Calculated properties

## tetragonal Mn2IrCuSb2 (manganese iridium copper antimonide) (I-42d)
r2SCAN results
bulk modulus: 109 GPa

## monoclinic As2Ba4Te (Cc)
r2SCAN+rVV10 results
bulk modulus: 33 GPa